Relaxed structures from a DFT study of these cases:
- Ti on Si's site with added H near the interface of HfO2/SiO2 on Si0.75Ge0.25(001) strained to Si
- Ti on Si's site near the interface of HfO2/SiO2 on Si0.75Ge0.25(001) strained to Si

They can include metastable forms and reference structures, such as a clean host or a free molecule. Learned potentials proposed many of the starting structures, and made any amorphous part.

A periodic cell (Ge22H5Hf33O130Si99Ti, charge +2, net moment 1 μB), relaxed in r2SCAN:
290
Lattice="10.8885 0 0 0 10.8885 0 1.0626 -0.3853 38.1647" pbc="T T T"
O 2.86 2.795 0.119
Si 4.066 3.893 0.186
O 8.338 8.157 0.167
Si 9.497 9.296 0.164
Si 4.104 9.416 0.242
Si 1.609 1.776 0.302
Si 2.024 7.078 0.253
Si 7.529 1.826 0.443
Si 9.178 3.598 0.446
Si 7.231 6.996 0.373
Ge 2.859 0.081 1.532
Si 0.277 8.17 1.478
Si 8.541 0.083 1.618
Si 5.71 2.81 1.58
Si 3.093 5.536 1.626
Ge 5.616 8.21 1.625
Ge 8.338 5.402 1.725
Ge 0.084 2.784 1.767
Si 4.334 1.409 2.896
Si 9.843 6.817 2.92
Si 1.545 9.549 2.947
Ge 7.051 9.644 2.94
Ge 1.586 4.239 2.968
Si 6.935 4.115 3.113
Si 4.355 6.835 3.091
Si 9.785 1.318 3.162
Ge 2.973 2.764 4.346
Ge 8.439 8.185 4.337
Si 5.645 0.079 4.362
Si 8.36 2.739 4.416
Si 0.221 5.532 4.426
Si 2.933 8.231 4.361
Si 0.288 -0.02 4.458
Si 5.675 5.5 4.499
Si 7.01 1.388 5.747
Si 9.746 4.121 5.747
Si 1.591 6.877 5.738
Si 4.31 9.59 5.737
Si 1.63 1.391 5.772
Si 4.289 4.137 5.772
Si 7.069 6.858 5.796
Si 9.778 9.538 5.76
Ge 8.395 0.017 7.146
Ge 5.639 2.74 7.148
Si 0.244 2.764 7.109
Si 5.687 8.241 7.129
Si 2.994 0.066 7.166
Ge 2.931 5.511 7.17
Si 8.434 5.5 7.159
Ge 0.21 8.169 7.185
Si 9.829 1.378 8.481
Si 1.533 4.13 8.516
Ge 7.028 4.146 8.523
Si 4.35 6.888 8.507
Ge 1.607 9.587 8.545
Si 4.309 1.403 8.582
Si 9.74 6.817 8.595
Si 7.035 9.548 8.554
Si 5.706 0.044 9.934
Ge 8.471 2.733 9.885
Si 2.927 2.826 9.871
Si 5.66 5.536 9.909
Si 11.093 0.021 9.953
Si 11.115 5.474 9.964
Ge 3.001 8.207 9.991
Si 8.379 8.191 9.96
Si 1.616 1.411 11.18
Si 4.223 4.262 11.23
Si 7.233 1.257 11.299
Si 9.731 4.133 11.302
Si 1.572 6.839 11.345
Si 7.011 6.83 11.306
Si 4.411 9.592 11.329
Si 9.739 9.528 11.363
H 7.192 2.489 12.425
Ge 3.071 0.185 12.639
Ti 5.449 2.543 12.619
Ge 11.063 2.645 12.59
Si 2.953 5.541 12.725
Si 11.126 8.198 12.728
Ge 8.305 5.429 12.763
Ge 5.687 8.169 12.795
Si 8.379 -0.096 12.852
Ge 1.576 4.053 13.912
Si 1.693 9.63 13.921
Si 9.756 1.306 14.09
Si 9.755 6.83 14.096
Si 6.891 3.986 14.176
Si 4.233 6.871 14.206
Ge 7.02 9.483 14.397
Si 4.342 1.291 14.455
Si 10.931 5.197 15.278
Si 0.517 0.172 15.365
Si 2.574 2.493 15.358
Si 8.687 2.971 15.363
Si 3.231 8.687 15.426
Si 5.845 5.705 15.497
Si 5.056 10.273 15.597
Si 8.263 7.796 15.67
O 1.425 1.439 15.846
O 9.825 4.082 15.798
O 7.065 6.72 15.884
H 0.81 5.808 16.38
O 2.985 3.371 16.64
O 8.169 2.183 16.687
O 11.157 10.172 16.71
O 5.089 5.412 16.902
O 2.404 8.549 16.853
H 5.374 10.579 17.019
O 8.888 8.065 17.15
Si 1.24 9.318 17.728
O 6.444 3.54 18.025
Si 7.828 2.707 18.194
Si 2.556 3.398 18.207
O 9.998 5.894 18.157
O 1.032 3.98 18.298
Si 5.297 4.646 18.315
Si 9.749 7.474 18.417
O 11.179 8.234 18.445
O 9.193 3.462 18.674
O 2.667 1.898 18.764
O 3.811 4.226 18.842
O 1.967 10.263 18.807
Si 10.46 4.491 18.862
O 7.399 1.487 19.13
O 5.958 5.567 19.46
Si 2.051 0.739 19.701
O 8.947 7.709 19.819
O 11.43 1.239 20.041
O 6.639 10.05 20.139
Si 7.502 0.524 20.42
O 10.681 4.769 20.417
O 9.102 0.247 20.575
O 2.911 0.537 21.039
Si 6.375 5.18 20.988
Si 10.362 1.012 21.213
O 7.811 4.507 21.243
Si 9.165 7.978 21.416
Hf 5.973 8.792 21.492
O 5.263 4.147 21.591
O 6.374 6.654 21.68
O 10.351 8.936 21.727
O 7.056 1.19 21.81
O 3.226 5.736 21.821
O 10.012 2.403 22.045
Hf 9.679 4.443 22.031
O 4.124 8.209 22.029
O 7.834 8.574 22.24
O 2.838 3.116 22.316
O 9.291 6.57 22.264
O 1.526 7.679 22.304
Si 3.866 4.346 22.351
O 11.008 0.259 22.495
Si 2.99 7.165 22.527
O 5.353 10.273 22.741
Hf 3.135 1.012 22.958
O 11.272 4.799 23.312
Hf 0.671 9.213 23.281
O 2.558 9.935 23.449
Hf 7.557 6.634 23.519
Hf 6.559 0.833 23.703
O 4.886 1.947 23.747
O 1.569 1.793 23.887
O 3.817 4.58 24.007
O 6.448 4.996 23.977
Hf 10.414 1.518 24.12
O 8.838 4.85 24.118
O 8.389 1.973 24.159
O 3.323 7.19 24.202
O 5.852 7.607 24.203
Hf 1.825 3.809 24.334
Hf 4.41 9.18 24.293
O 11.444 7.81 24.817
Hf 10.413 6.018 24.899
O 10.615 10.582 24.892
O 8.717 7.445 24.958
Hf 5.013 5.905 25.14
O 6.198 10.131 25.051
O 3.693 0.321 25.209
Hf 7.479 3.59 25.173
O 10.98 3.054 25.415
O 1.361 5.461 25.63
O 6.563 1.654 25.707
Hf 4.522 2.187 25.879
O 2.695 2.993 26.057
O 5.565 3.996 26.089
Hf 2.134 7.3 26.167
O 3.693 8.756 26.191
O 6.682 6.252 26.475
O 3.739 6.008 26.667
O 8.581 9.754 26.683
O 9.771 5.975 26.772
Hf 6.797 -0.265 26.916
Hf 8.277 7.573 26.947
Hf 10.499 10.404 26.944
O 1.433 0.76 27.009
O 1.257 9.103 27.024
O 7.975 3.739 27.065
Hf 2.997 10.46 27.057
O 9.903 1.437 27.186
Hf 0.917 2.7 27.31
O 4.667 0.874 27.509
O 6.479 8.79 27.712
Hf 6.488 4.901 28.047
O 1.917 6.882 28.228
O 9.953 7.927 28.18
O 7.245 1.112 28.349
O 10.369 3.893 28.363
Hf 8.855 2.476 28.527
O 2.221 3.772 28.478
O 4.882 3.648 28.611
Hf 3.357 5.455 28.644
O 8.002 6.153 28.708
Hf 9.935 5.836 28.902
O 5.203 6.369 29.005
O 2.749 9.697 29.015
O 10.599 10.317 29.032
Hf 0.815 8.496 29.125
Hf 5.577 1.861 29.349
O 0.906 1.848 29.51
Hf 5.753 8.306 29.54
O 7.277 3.45 29.558
O 5.384 10.452 29.805
O 3.714 1.483 30.062
O 11.045 6.925 30.277
O 9.253 1.861 30.432
Hf 2.342 2.948 30.351
O 2.886 5.099 30.538
O 7.372 8.191 30.522
Hf 10.88 0.474 30.735
Hf 3.582 10.336 30.663
O 9.518 4.645 30.896
O 4.385 8.444 31.045
O 0.915 9.347 31.038
O 5.841 2.475 31.392
Hf 7.911 3.222 31.536
O 1.933 0.841 31.765
O 1.042 3.672 31.809
Si 10.563 4.487 32.105
Si 7.696 8.397 32.089
O 3.489 3.365 32.227
O 7.064 4.91 32.229
Hf 11.146 7.848 32.269
O 9.868 0.076 32.437
O 2.376 7.196 32.418
O 9.155 7.839 32.377
O 7.439 9.944 32.466
Hf 2.496 5.168 32.596
Si 4.819 2.583 32.657
O 7.796 1.702 32.809
O 11.216 5.796 32.78
O 6.484 7.579 32.907
O 3.208 9.823 32.86
Si 8.393 0.234 33.067
Si 2.741 0.459 33.142
O 4.25 1.112 33.072
O 4.711 5.926 33.099
Hf 4.045 7.937 33.092
O 9.75 3.57 33.216
Si 6.36 5.926 33.229
O 5.435 3.311 33.99
O 11.21 8.701 34.078
O 1.923 0.767 34.472
O 2.415 5.17 34.576
O 8.252 0.045 34.7
O 7.177 5.83 34.652
Si 9.971 3.424 34.86
O 3.411 7.596 34.976
O 11.497 2.879 35.225
O 8.793 2.495 35.44
O 9.632 4.899 35.427
O 9.261 7.461 35.411
O 3.484 2.541 35.508
Si 5.109 2.793 35.503
Si 10.765 8.123 35.494
Si 1.95 1.962 35.564
Si 8.487 6.05 35.585
Si 2.433 6.433 35.571
Si 7.799 1.229 35.688
O 6.188 1.568 35.683
O 11.823 6.973 35.917
O 10.812 9.218 36.748
O 5.443 3.802 36.761
O 1.854 1.283 37.05
O 2.86 5.859 37.055
O 7.878 5.985 37.107
O 8.117 0.755 37.207
H 5.82 9.606 37.207
H 10.78 3.687 37.326
O 4.056 7.926 37.968

A periodic cell (Ge22H5Hf33O130Si99Ti, charge +2, net moment 1 μB), relaxed in r2SCAN:
290
Lattice="10.8885 0 0 0 10.8885 0 1.0626 -0.3853 38.1647" pbc="T T T"
O 2.836 2.782 0.116
Si 4.045 3.877 0.197
O 8.31 8.15 0.165
Si 9.475 9.284 0.174
Si 1.585 1.764 0.305
Si 1.999 7.064 0.262
Si 4.074 9.405 0.254
Si 7.206 6.987 0.378
Si 7.502 1.814 0.454
Si 9.146 3.585 0.456
Ge 2.827 0.068 1.54
Si 0.248 8.151 1.487
Si 8.514 0.068 1.624
Si 5.679 2.79 1.594
Si 3.068 5.52 1.632
Ge 5.587 8.195 1.629
Ge 8.306 5.391 1.732
Ge 0.056 2.768 1.767
Si 4.293 1.394 2.914
Si 9.809 6.804 2.934
Ge 7.02 9.63 2.948
Ge 1.556 4.223 2.974
Si 1.514 9.533 2.956
Si 6.908 4.101 3.124
Si 4.33 6.819 3.099
Si 9.756 1.305 3.168
Ge 8.403 8.171 4.346
Si 5.611 0.061 4.367
Ge 2.927 2.748 4.359
Si 8.333 2.723 4.422
Si 0.191 5.513 4.43
Si 2.905 8.213 4.362
Si 0.253 -0.035 4.462
Si 5.645 5.485 4.507
Si 1.559 6.863 5.74
Si 4.278 9.568 5.745
Si 1.575 1.377 5.797
Si 6.971 1.378 5.751
Si 4.256 4.117 5.777
Si 9.721 4.103 5.762
Si 7.038 6.841 5.812
Si 9.739 9.532 5.768
Ge 8.352 0.011 7.143
Si 5.652 8.22 7.144
Si 2.962 0.052 7.156
Ge 5.604 2.729 7.151
Si 11.073 2.74 7.152
Ge 2.896 5.489 7.162
Si 8.405 5.475 7.163
Ge 11.065 8.156 7.173
Si 9.712 1.387 8.538
Si 1.516 4.112 8.528
Ge 7.002 4.125 8.538
Si 4.308 6.853 8.513
Ge 1.572 9.575 8.536
Si 4.283 1.373 8.58
Si 9.72 6.797 8.589
Si 6.995 9.55 8.556
Si 5.686 0.042 9.943
Si 11.051 0.028 9.906
Si 2.923 2.798 9.88
Si 5.628 5.499 9.915
Si 8.339 8.172 9.924
Ge 8.308 2.682 9.997
Si 11.087 5.446 9.957
Ge 2.959 8.179 9.964
Si 1.556 1.409 11.156
Si 4.267 4.168 11.236
Si 9.686 4.107 11.284
Si 1.572 6.792 11.332
Si 6.972 6.836 11.296
Si 9.738 9.493 11.292
Si 4.364 9.578 11.287
Si 6.859 1.413 11.466
Ge 2.978 0.128 12.533
Ge 11.056 2.684 12.563
Si 8.396 -0.081 12.74
Si 3.011 5.504 12.711
Ge 8.341 5.485 12.694
Si 11.104 8.164 12.719
Ge 5.673 8.208 12.75
H 6.1 3.257 13.656
Ge 1.588 4.071 13.904
Si 1.637 9.623 13.88
Ti 6.793 1.444 14.022
Si 9.77 1.3 14.061
Si 4.304 1.385 14.071
Si 9.739 6.832 14.119
Si 4.242 6.914 14.189
Si 7.076 4.251 14.322
Ge 7.047 9.509 14.371
Si 0.54 0.167 15.349
Si 2.64 2.495 15.276
Si 10.975 5.221 15.273
Si 8.766 2.99 15.393
Si 3.229 8.755 15.356
Si 5.026 10.43 15.44
Si 5.816 5.838 15.548
Si 8.281 7.85 15.688
O 1.523 1.399 15.758
O 9.93 4.046 15.836
O 7.02 6.86 15.956
H 0.853 5.855 16.363
O 3.062 3.307 16.604
O 8.162 2.154 16.66
O 11.189 10.218 16.729
O 2.477 8.642 16.824
H 5.336 -0.101 16.855
O 5.068 5.464 16.928
O 8.944 8.1 17.149
Si 1.285 9.345 17.72
O 6.449 3.55 17.956
O 10.029 5.893 18.133
Si 7.822 2.71 18.179
Si 2.579 3.367 18.159
O 1.052 3.96 18.233
Si 5.299 4.644 18.309
Si 9.807 7.478 18.401
O 11.25 8.213 18.398
O 9.2 3.464 18.612
O 2.676 1.88 18.744
O 3.817 4.205 18.819
Si 10.486 4.477 18.82
O 1.982 10.256 18.843
O 7.388 1.511 19.13
O 5.979 5.534 19.461
Si 2.07 0.744 19.714
O 9.007 7.714 19.801
O 0.562 1.254 20.05
O 6.655 10.061 20.136
Si 7.511 0.537 20.42
O 10.7 4.727 20.378
O 9.116 0.272 20.555
O 2.936 0.556 21.047
Si 6.396 5.171 20.994
Si 10.375 1.024 21.216
O 7.835 4.501 21.239
Si 9.196 7.983 21.403
Hf 5.991 8.797 21.491
O 5.281 4.142 21.598
O 6.395 6.653 21.667
O 10.377 8.946 21.718
O 7.071 1.2 21.811
O 3.249 5.741 21.817
O 10.025 2.411 22.05
Hf 9.712 4.451 22.018
O 4.141 8.213 22.011
O 9.318 6.571 22.245
O 7.861 8.573 22.219
O 2.852 3.123 22.325
O 1.544 7.682 22.302
Si 3.884 4.351 22.356
O 11.011 0.264 22.497
Si 3.01 7.172 22.52
O 5.377 10.275 22.741
Hf 3.153 1.022 22.97
O 11.295 4.807 23.303
Hf 0.689 9.218 23.28
O 2.576 9.939 23.445
Hf 7.581 6.639 23.508
Hf 6.575 0.84 23.708
O 4.904 1.955 23.752
O 1.58 1.797 23.887
O 3.833 4.591 24.01
O 6.469 5.006 23.97
Hf 10.427 1.522 24.126
O 8.859 4.853 24.105
O 8.402 1.973 24.16
O 3.346 7.2 24.195
O 5.875 7.616 24.187
Hf 1.841 3.814 24.335
Hf 4.428 9.187 24.294
O 11.461 7.812 24.813
Hf 10.429 6.019 24.899
O 10.632 10.584 24.892
O 8.735 7.446 24.951
Hf 5.034 5.916 25.137
O 6.211 10.138 25.054
O 3.706 0.329 25.206
Hf 7.496 3.597 25.169
O 10.993 3.065 25.413
O 1.378 5.466 25.628
O 6.579 1.66 25.71
Hf 4.54 2.193 25.889
O 2.71 2.996 26.056
O 5.583 4.004 26.079
Hf 2.151 7.305 26.166
O 3.71 8.762 26.189
O 6.697 6.259 26.471
O 3.756 6.014 26.662
O 8.594 9.756 26.681
O 9.785 5.978 26.769
Hf 6.81 -0.264 26.922
Hf 8.291 7.576 26.945
Hf 10.512 10.406 26.945
O 1.445 0.763 27.005
O 1.271 9.105 27.022
O 7.99 3.744 27.061
Hf 3.008 10.463 27.059
O 9.914 1.44 27.181
Hf 0.928 2.702 27.311
O 4.682 0.872 27.508
O 6.492 8.792 27.713
Hf 6.501 4.903 28.042
O 1.933 6.886 28.225
O 9.966 7.929 28.178
O 7.258 1.114 28.351
O 10.38 3.896 28.361
Hf 8.866 2.479 28.528
O 2.233 3.773 28.475
O 4.896 3.644 28.594
Hf 3.368 5.455 28.642
O 8.014 6.157 28.703
Hf 9.946 5.838 28.904
O 5.215 6.366 29.002
O 2.759 9.703 29.016
O 10.61 10.319 29.029
Hf 0.826 8.497 29.128
Hf 5.588 1.864 29.352
O 0.913 1.85 29.504
Hf 5.76 8.305 29.541
O 7.286 3.453 29.555
O 5.396 10.456 29.806
O 3.722 1.488 30.056
O 11.057 6.924 30.274
O 9.263 1.865 30.43
Hf 2.347 2.949 30.351
O 2.898 5.097 30.534
O 7.376 8.186 30.523
Hf 10.887 0.475 30.735
Hf 3.595 10.341 30.665
O 9.523 4.651 30.892
O 4.392 8.447 31.043
O 0.916 9.348 31.039
O 5.844 2.483 31.391
Hf 7.917 3.225 31.538
O 1.938 0.844 31.759
O 1.045 3.675 31.805
Si 10.566 4.49 32.104
Si 7.699 8.393 32.09
O 3.49 3.365 32.226
O 7.065 4.911 32.227
Hf 11.149 7.851 32.275
O 9.871 0.076 32.433
O 2.379 7.198 32.415
O 9.158 7.835 32.373
O 7.444 9.941 32.462
Hf 2.5 5.17 32.596
Si 4.822 2.585 32.658
O 7.798 1.699 32.799
O 11.219 5.799 32.779
O 6.486 7.578 32.907
O 3.209 9.824 32.856
Si 8.396 0.232 33.066
Si 2.742 0.461 33.139
O 4.253 1.11 33.062
O 4.71 5.926 33.093
Hf 4.045 7.937 33.097
O 9.748 3.571 33.21
Si 6.359 5.925 33.229
O 5.43 3.311 33.994
O 11.202 8.701 34.082
O 1.918 0.767 34.464
O 2.417 5.168 34.573
O 8.252 0.044 34.697
O 7.171 5.826 34.652
Si 9.965 3.421 34.859
O 3.408 7.591 34.974
O 11.491 2.875 35.22
O 8.783 2.493 35.43
O 9.626 4.896 35.422
O 9.253 7.456 35.41
O 3.476 2.534 35.503
Si 5.102 2.787 35.508
Si 10.757 8.118 35.5
Si 1.942 1.957 35.564
Si 8.479 6.045 35.589
Si 2.429 6.428 35.574
Si 7.792 1.226 35.688
O 6.181 1.56 35.674
O 11.817 6.966 35.908
O 5.433 3.786 36.771
O 10.801 9.205 36.757
O 1.84 1.274 37.044
O 2.847 5.85 37.056
O 7.867 5.974 37.107
O 8.105 0.754 37.206
H 5.79 9.596 37.218
H 10.739 3.667 37.33
O 4.022 7.919 37.975

A periodic cell (Ge22H5Hf33O130Si99Ti, charge +3), relaxed in r2SCAN:
290
Lattice="10.8885 0 0 0 10.8885 0 1.0626 -0.3853 38.1647" pbc="T T T"
O 2.818 2.804 0.139
Si 4.025 3.901 0.178
Si 1.979 7.084 0.242
O 8.297 8.173 0.187
Si 9.458 9.31 0.153
Si 4.052 9.437 0.234
Si 1.563 1.79 0.291
Si 7.478 1.846 0.433
Si 9.127 3.619 0.433
Si 7.193 7.008 0.36
Si 0.232 8.179 1.489
Ge 2.806 0.092 1.551
Si 8.488 0.102 1.614
Si 5.66 2.825 1.603
Si 3.049 5.543 1.629
Ge 5.568 8.227 1.624
Ge 8.293 5.413 1.741
Ge 10.915 2.8 1.767
Si 4.269 1.426 2.91
Si 9.79 6.836 2.926
Ge 6.996 9.668 2.93
Ge 1.535 4.251 2.956
Si 1.489 9.561 2.961
Si 6.885 4.138 3.132
Si 4.308 6.848 3.086
Si 9.722 1.336 3.16
Si 5.586 0.089 4.376
Ge 2.892 2.776 4.377
Si 8.306 2.754 4.43
Si 0.171 5.534 4.432
Si 2.883 8.233 4.362
Ge 8.38 8.216 4.35
Si 0.212 -0.004 4.461
Si 5.623 5.532 4.519
Si 1.538 6.885 5.739
Si 4.253 9.586 5.742
Si 1.513 1.408 5.8
Si 6.946 1.406 5.755
Si 9.702 4.129 5.758
Si 4.232 4.152 5.769
Si 7.009 6.91 5.819
Si 9.712 9.565 5.781
Si 2.901 0.056 7.125
Si 8.404 5.541 7.132
Ge 8.321 0.041 7.17
Ge 5.578 2.766 7.155
Si 11.015 2.763 7.19
Ge 2.87 5.513 7.171
Ge 11.043 8.181 7.184
Si 5.632 8.285 7.192
Si 4.211 1.377 8.516
Si 1.485 4.133 8.533
Ge 7.007 4.204 8.473
Si 4.29 6.877 8.518
Si 9.633 1.422 8.599
Si 9.7 6.829 8.606
Ge 1.541 9.597 8.552
Si 6.96 9.639 8.634
Si 2.898 2.797 9.841
Si 11.011 0.042 9.933
Si 5.617 5.51 9.886
Si 5.609 0.187 9.985
Ge 8.179 2.757 10.023
Si 11.072 5.462 9.972
Ge 2.948 8.197 9.977
Si 8.318 8.201 9.952
Si 1.558 1.407 11.152
Si 4.527 3.879 11.168
Si 9.666 4.103 11.281
Si 1.651 6.719 11.344
Si 6.959 6.829 11.302
Si 9.728 9.494 11.334
Si 4.372 9.595 11.284
Si 6.319 1.972 11.454
Ge 2.959 0.099 12.549
Ge 11.046 2.664 12.569
Si 3.165 5.344 12.643
Ge 8.338 5.47 12.717
Si 11.141 8.114 12.708
Si 8.365 -0.08 12.789
Ge 5.689 8.225 12.772
H 6.069 3.225 13.702
Ti 6.846 1.451 13.929
Ge 1.632 4.037 13.875
Si 1.66 9.559 13.895
Si 9.814 1.23 14.08
Si 4.344 1.301 14.096
Si 9.764 6.816 14.122
Si 4.288 6.84 14.162
Si 7.096 4.184 14.343
Ge 7.077 9.498 14.442
Si 2.674 2.468 15.275
Si 11.017 5.201 15.254
Si 0.591 0.112 15.371
Si 8.849 2.895 15.422
Si 3.248 8.668 15.367
Si 5.035 10.359 15.481
Si 5.858 5.8 15.57
O 1.591 1.34 15.745
Si 8.316 7.818 15.717
O 9.941 4.037 15.794
O 7.082 6.791 15.973
H 0.884 5.813 16.361
O 3.077 3.291 16.595
O 8.217 2.111 16.69
O 2.492 8.576 16.83
O 11.232 10.182 16.752
H 5.313 -0.134 16.89
O 5.08 5.446 16.932
O 8.986 8.083 17.164
Si 1.323 9.301 17.747
O 6.487 3.542 17.923
O 10.062 5.869 18.126
Si 7.849 2.697 18.199
Si 2.602 3.337 18.16
O 1.078 3.936 18.233
Si 5.327 4.618 18.313
Si 9.837 7.449 18.423
O 11.281 8.181 18.428
O 9.23 3.449 18.615
O 2.695 1.843 18.722
O 3.847 4.165 18.814
Si 10.517 4.461 18.833
O 2.038 10.218 18.847
O 7.387 1.512 19.149
O 6.004 5.508 19.459
Si 2.101 0.716 19.715
O 9.022 7.682 19.808
O 0.589 1.216 20.038
O 6.67 10.047 20.135
Si 7.529 0.519 20.428
O 10.727 4.721 20.385
O 9.136 0.262 20.534
O 2.969 0.545 21.045
Si 6.413 5.156 21
Si 10.395 1.006 21.205
O 7.853 4.484 21.234
Si 9.211 7.968 21.409
Hf 6.003 8.787 21.497
O 5.295 4.129 21.598
O 6.412 6.641 21.662
O 10.391 8.935 21.707
O 7.099 1.177 21.821
O 3.263 5.728 21.813
O 10.045 2.398 22.032
Hf 9.726 4.436 22.024
O 4.151 8.201 21.996
O 7.876 8.56 22.221
O 2.866 3.11 22.322
O 9.334 6.558 22.251
O 1.556 7.67 22.295
Si 3.897 4.339 22.356
O 11.026 0.251 22.491
Si 3.022 7.161 22.514
O 5.386 10.266 22.743
Hf 3.168 1.013 22.974
O 11.306 4.797 23.302
Hf 0.703 9.206 23.275
O 2.588 9.928 23.441
Hf 7.592 6.632 23.509
Hf 6.588 0.828 23.716
O 4.919 1.948 23.752
O 1.591 1.788 23.885
O 3.844 4.58 24.009
O 6.479 4.998 23.969
Hf 10.438 1.512 24.118
O 8.87 4.842 24.103
O 8.415 1.969 24.157
O 3.358 7.192 24.189
O 5.884 7.61 24.178
Hf 1.852 3.805 24.335
Hf 4.436 9.179 24.294
O 11.471 7.803 24.808
Hf 10.438 6.011 24.898
O 8.745 7.439 24.95
O 10.639 10.576 24.887
Hf 5.042 5.91 25.133
O 6.215 10.129 25.059
O 3.712 0.325 25.201
Hf 7.507 3.589 25.168
O 11 3.056 25.408
O 1.386 5.458 25.627
O 6.591 1.653 25.713
Hf 4.549 2.191 25.886
O 2.718 2.988 26.056
O 5.592 3.999 26.079
Hf 2.157 7.299 26.163
O 3.715 8.756 26.187
O 6.701 6.257 26.467
O 3.764 6.009 26.66
O 8.599 9.751 26.678
O 9.791 5.971 26.767
Hf 6.817 -0.269 26.924
Hf 8.297 7.572 26.942
Hf 10.516 10.403 26.939
O 1.447 0.76 27.003
O 1.275 9.101 27.017
O 7.995 3.74 27.061
Hf 3.012 10.461 27.051
O 9.917 1.437 27.18
Hf 0.93 2.698 27.305
O 4.684 0.871 27.507
O 6.498 8.785 27.713
Hf 6.504 4.901 28.037
O 1.934 6.88 28.222
O 9.972 7.924 28.173
O 7.26 1.109 28.355
O 10.384 3.891 28.362
Hf 8.868 2.475 28.524
O 2.234 3.768 28.474
O 4.896 3.642 28.591
Hf 3.371 5.45 28.636
O 8.018 6.153 28.699
Hf 9.949 5.835 28.896
O 5.216 6.363 29.002
O 2.761 9.697 29.008
O 10.611 10.315 29.026
Hf 0.83 8.495 29.119
Hf 5.587 1.861 29.344
O 0.911 1.845 29.505
Hf 5.761 8.301 29.536
O 7.284 3.449 29.552
O 5.392 10.45 29.801
O 3.723 1.485 30.06
Hf 2.344 2.945 30.346
O 11.056 6.926 30.275
O 9.26 1.863 30.433
O 2.893 5.1 30.532
O 7.377 8.188 30.521
Hf 10.884 0.472 30.73
Hf 3.591 10.337 30.656
O 9.517 4.65 30.89
O 4.39 8.443 31.043
O 0.922 9.349 31.034
O 5.844 2.479 31.39
Hf 7.914 3.222 31.53
O 1.936 0.846 31.76
O 1.042 3.677 31.802
Si 10.563 4.493 32.097
Si 7.696 8.396 32.087
O 3.486 3.367 32.223
O 7.063 4.909 32.227
Hf 11.145 7.85 32.258
O 9.869 0.073 32.434
O 2.373 7.202 32.416
O 9.154 7.837 32.381
O 7.439 9.943 32.466
Hf 2.495 5.173 32.583
Si 4.817 2.588 32.65
O 7.798 1.704 32.81
O 11.214 5.8 32.777
O 6.481 7.579 32.904
O 3.213 9.829 32.859
Si 8.394 0.234 33.061
Si 2.741 0.464 33.136
O 4.248 1.122 33.081
O 4.704 5.928 33.091
Hf 4.044 7.941 33.083
O 9.745 3.575 33.209
Si 6.352 5.927 33.219
O 5.422 3.324 33.988
O 11.204 8.704 34.074
O 1.913 0.772 34.463
O 2.404 5.172 34.57
O 7.162 5.831 34.65
O 8.248 0.049 34.699
Si 9.956 3.429 34.849
O 3.407 7.598 34.976
O 11.479 2.885 35.227
O 8.777 2.505 35.44
O 9.62 4.903 35.425
O 9.249 7.465 35.417
Si 1.931 1.968 35.55
O 3.466 2.545 35.516
Si 5.09 2.797 35.491
Si 10.755 8.125 35.484
Si 8.474 6.053 35.573
Si 2.422 6.438 35.557
Si 7.78 1.238 35.67
O 6.169 1.573 35.672
O 11.816 6.983 35.922
O 10.786 9.221 36.746
O 5.419 3.798 36.764
O 1.822 1.29 37.041
O 2.84 5.859 37.05
O 7.862 5.986 37.101
O 8.075 0.772 37.203
H 5.757 9.634 37.198
H 10.739 3.722 37.323
O 4.002 7.945 37.98
